DFT results

At the r2SCAN+rVV10 level, melt-quenched amorphous Ge–Sb–Se (35 at.% Ge, 35 at.% Sb and 30 at.% Se) (remark: a learned potential made the glass) shows a density of 5.393 g/cm³, a Young's modulus of 36.191 GPa, a mean coordination of 3.167, a mean bond length of 2.621 Å and a formation energy of -0.004 eV/atom.
At the r2SCAN+rVV10 level, melt-quenched amorphous SiHfLaOx (Si:Hf:La = 38:36:26) (remark: a learned potential made the glass) shows a density of 5.89 g/cm³.
According to r2SCAN meta-GGA, amorphous Co60Fe30B10 (remark: a learned potential made the glass) has a density of 8.23 g/cm³.
At the r2SCAN+rVV10 level, melt-quenched amorphous Ge–Si–Te–S (22 at.% Ge, 24 at.% Si, 6 at.% Te and 48 at.% S) (remark: a learned potential made the glass) shows a density of 2.806 g/cm³, a Young's modulus of 21.691 GPa, a mean coordination of 2.890, a mean bond length of 2.291 Å and a formation energy of -0.360 eV/atom.
At the r2SCAN+rVV10 level, melt-quenched amorphous InMgGeOx (In:Mg:Ge = 66:29:5) (remark: a learned potential made the glass) shows a density of 5.91 g/cm³.
At the r2SCAN+rVV10 level, amorphous Si87Zn13 oxide (remark: a learned potential made the glass) shows a density of 2.465 g/cm³, a Young's modulus of 60.436 GPa, a mean coordination of the cations of 3.918, a mean bond length of 1.654 Å and a formation energy of -2.825 eV/atom.
According to r2SCAN+rVV10, amorphous Sb56Ge8S36 (remark: a learned potential made the glass) has a density of 4.91 g/cm³.
At the r2SCAN+rVV10 level, melt-quenched amorphous In-Zn-O (cation ratio In:Zn = 86:14) (remark: a learned potential made the glass) shows a density of 6.792 g/cm³, a Young's modulus of 102.402 GPa, a mean coordination of the cations of 5.414, a mean bond length of 2.141 Å and a formation energy of -1.739 eV/atom.